DFT results

Crystal & Space group & Case & Functional & Calculated minimum direct energy gap [eV] \\
\hline
CuFeSe$_{2}$ & P$\bar{4}$2m, #111 & on the r2SCAN structure & HISS & 1.83 \\